Calculated properties

Gd(BF4)3 (P63/m) was studied in r2SCAN, where its magnetization equals 0.42 T. trigonal lanthanum magnesium palladium phosphide LaMgPd$_{2}$P$_{2}$ (P$\bar{3}$m1) was studied in r2SCAN, where its N(E$_{F}$) equals 0.35 per eV per atom.